r2SCAN+rVV10 predicts that layered hexagonal AlN alloyed with Sc (41.7% of the cation sublattice), flat layers imposed (on a wurtzite-phase (0001) template at -1% epitaxial strain, single quasirandom Al28Sc20N48 supercell) has an Al effective coordination number of 3.5, an average length of bonds to Al of 1.852 Å, a Sc effective coordination number of 4.2, an average length of bonds to Sc of 2.035 Å, a N effective coordination number of 3.6 and an average length of bonds to N of 1.913 Å.
RPBE ΔSCF on r2SCAN+rVV10 geometries gives a surface Mo atom (bonded to 10 Mo, and to 2 C and Co of the adsorbate; 0.2 Å above the adsorbate-free surface's top heavy atom) beside intact adsorbed CoCp2 on clean Mo(110) surface (surface coverage 0.89 nm⁻²) (remark: its lab check passed, but had no case like this; partly dissociated, with a bond stretched by over 18%) a binding energy of the Mo 3d5/2 photoemission line (zero at the Fermi level, calibrated using one measured line) of 227.81 eV and a Mo 3d5/2 binding energy shift relative to the substrate peak of -0.09 eV.
r2SCAN+rVV10 gives a shorted capacitor of tetragonal (P4mm) PbTiO3 (001) between SrO-ended SrRuO3(001) electrodes (13 cation planes thick, ending in TiO2, cubic perovskite SrRuO3 strained to fit the film, abrupt single-domain model, polarity named as it started, planes counted from the interface that the polarization points away from) (remark: not checked against measurements; the film lost most of its polarization as it relaxed) a LDOS at E_F (cation plane 7) of 1.3e-06 per eV per cation, a LDOS at E_F (cation plane 8) of 8.1e-07 per eV per cation, a LDOS at E_F (cation plane 9) of 2.6e-05 per eV per cation, a LDOS at E_F (cation plane 10) of 3.9e-05 per eV per cation, a LDOS at E_F (cation plane 11) of 0.00031 per eV per cation and a LDOS at E_F (cation plane 12) of 0.0017 per eV per cation.
r2SCAN gives an extra Ti atom in amorphous Ti42C17N41 (relaxed from the largest voids, mean over sites) (remark: a learned potential made the glass) a q_Bader(Ti) at the energy minimum of 1.85 e, a volume enclosed by the zero-flux surfaces around Ti at its equilibrium site of 8.9 Å^3, a Ti magmom, relaxed site of 0.0 Bohr magnetons and a shortest interatomic distance from Ti after relaxation of 1.96 Å.
scalar-relativistic MP2 predicts that an isolated pair of neutral Cr and Bi atoms (lowest electronic state found, head-on collision, by centre-of-mass energy) (remark: not checked against measurements; lacks spin-orbit coupling, which matters here) has a closest-approach distance at 1 eV of 2.084 Å, a closest-approach distance at 3 eV of 1.951 Å, a closest-approach distance at 10 eV of 1.727 Å and a closest-approach distance at 30 eV of 1.469 Å.
rev-vdW-DF2 predicts that the band of the bend of OH bonded to Si (mixed with the Si-O stretch of OH bonded to Si; motion of the slab's own bonds; 4 modes per cell) at the reacting site before the step O-H* + SiMe2(NMe2)2 → O-SiMe2(NMe2)* + HNMe2 on α-cristobalite SiO2(101) with a single-silanol density of 4.9 nm⁻² (1.6 nm² supercell) (remark: not checked against measurements) has an infrared intensity I_⊥ (per cell, field perpendicular to the surface plane) of 88 km/mol.
r2SCAN+rVV10 predicts that an isolated Cu adatom on W(110) whose top layer contains Al at a fraction of 1/4 (remark: the added element's arrangement is assumed) has a d_min(adatom–W) at the lowest-energy adsorption site of 2.50 Å, a height above the topmost atom of the clean surface at the most stable adsorption site of 1.59 Å, an atoms-in-molecules (AIM) charge at the lowest-energy site of -0.30 e and an adatom local spin magnetic moment, magnitude, by Hirshfeld analysis at the energetically most favourable site of 0.00 Bohr magnetons.
PBEsol on r2SCAN+rVV10 geometries predicts that a short-circuited Rh(110)/Hf0.5Zr0.5O2(001)/Rh(110) capacitor with a polar Pca2_1 film (8 cation planes thick, ordered alloy, fcc Rh strained to fit the film, abrupt single-domain model, polarization counted from cubic fluorite, polarized from bottom to top, with one O moved from the film's outermost layer into the electrode at the top interface, one per 79 Å², neutral cell) (remark: not checked against measurements; an unfinished lab check has two electrodes in the wrong order) has a net energy of relocating that O atom into the electrode of 3.54 eV.
detailed balance with unit sticking on r2SCAN+rVV10//rev-vdW-DF2 predicts that SiF2 adsorbed on Si-terminated tetragonal MoSi2(112) (remark: the same calculation in rev-vdW-DF2 missed its lab check on binding energies) has a log10 of the desorption rate constant in s⁻¹ at 200 °C of -5.8, a log10 of the desorption rate constant in s⁻¹ at 300 °C of -1.8 and a log10 of the desorption rate constant in s⁻¹ at 400 °C of 0.9.
RPBE on r2SCAN geometries gives Re on Ta's site in amorphous TaN (mean over sites) (remark: not checked against measurements; a learned potential made the glass; some hops differ from the host atom's; sites were chosen for an easy hop of the host's atom) an E_bind to an adjacent Ta vacancy (> 0 for attraction) of -0.20 eV.
r2SCAN+rVV10//rev-vdW-DF2 gives SiCl2N(CH3)2* → N(CH3)2* + SiCl2* over the Si-terminated (011) facet of PtSi (b < a < c) (remark: the same calculation in rev-vdW-DF2 missed its lab check) an intrinsic activation energy of the surface step, from the adsorbed reactant of 0.89 eV.
LAK with a full core hole on r2SCAN geometries gives an O atom (neighbours Zn at 2.00 Å (which has 4 O), Zn at 2.00 Å (4 O), Zn at 2.06 Å (4 O), Zn at 2.15 Å (4 O), Zn at 2.31 Å (4 O)) in amorphous InGaZnO4 of low density (5.53 g/cm³) (defect-free, quenched sample 4, 1 eV broadening, energy scale calibrated to ZnO's measured peak) (remark: not checked against measurements; a learned potential made the glass) a X-ray absorption cross-section σ at O K-edge peak 1 of 3 of 1.26 Mb, an O K-edge XANES peak height (absolute cross section, 2nd of 3 peaks) of 0.99 Mb and an O K-edge NEXAFS cross section at the 3rd of 3 maxima of 0.65 Mb.